Computed values

GGA-PBEsol run on Mg2Pd3Sb (P-3m1, No. 164), -1.2% biaxial strain in the (0001) plane (remark: without LO-TO splitting) finished: top zone-centre optical mode = 272 1/cm
OFR2 run on LiAu5Al (P4/mmm, No. 123) finished: near-Fermi-level density of states (DOS, window half-width ≈ 0.2 eV) = 0.297 states/eV per atom
LDA run on Mg4BiSbAs2O12 (Amm2, No. 38) (remark: doubtful: it includes the strain energy of another functional's geometry) finished: E_form = -2.24 eV per atom
LDA run on Ti4C5 (I4/m, No. 87) finished: atomic volume = 10.6 Å3/atom
r²SCAN run on Ta5Pt (Cmmm, No. 65) (remark: without LO-TO splitting) finished: top zone-centre optical mode = 188 1/cm
r²SCAN run on Sb2ZrO5 (Cmc21) finished: density ρ = 5.616 g/cm^3, mean nearest-neighbor separation = 1.998 angstrom, lattice parameter along the a axis = 18.26 angstrom, lattice constant b = 5.021 angstrom, c-axis length = 5.350 angstrom, mean bond length between the Sb site and its 6 nearest neighbours = 2.469 angstrom
GGA-PBEsol run on MoFe3 (I4/mmm, No. 139) (remark: doubtful) finished: calculated band gap = 0.00 eV
vdW-DF-cx run on Zr3Ir2In3 (P-62m) finished: near-Fermi-level density of states (DOS, window half-width ≈ 0.2 eV) = 0.363 states/eV per atom
HSE12 run on MgCdS2 (R3m, No. 160) finished: calculated smallest direct gap = 3.292 eV
HSE run on C15b MgCu4Sn, -2% biaxial strain in the (001) plane finished: near-Fermi-level density of states (DOS, window half-width ≈ 0.2 eV) = 0.121 states/eV per atom, total energy per atom referenced to zero strain = 6.982 meV/atom, average in-plane normal stress (+ tensile, − compressive) = -4.039 GPa
PET-OMat-S (machine-learned potential) run on RuIr2CuAl4 (P4mm, No. 99) (remark: without LO-TO splitting) finished: top zone-centre optical mode = 415 1/cm
r²SCAN+rVV10 run on MgTa2S6 (Imm2, No. 44) (remark: doubtful: it includes the strain energy of another functional's geometry) finished: E_form = -1.07 eV per atom